Simulation summary

| Formula | Space group | experiment | Method | Polycrystalline P-wave velocity [km/s] | Transverse elastic wave velocity in the polycrystal [km/s] | θD^el [K] |
|---|---|---|---|---|---|---|
| galena (lead sulphide) | Fm-3m | longitudinal speed of sound = 3450 m/s (300 K, ultrasonic pulse-echo), transverse speed of sound = 1910 m/s (NaCl type), Debye temperature = 225 K (cubic NaCl, calorimetric, three-dimensional Debye fit, 50 K to room temperature) | PET-OMAD-S (machine-learned potential) | 3.354 | 1.808 | 203.5 |
| zincblende gallium(III) arsenide | - | longitudinal speed of sound = 5.12 km/s, transverse speed of sound = 3.35 km/s (single crystal, 300 K, piezoelectrically active shear mode), Debye temperature = 355 K (zincblende) | DFT-r2SCAN | 5.112 | 2.997 | 348.3 |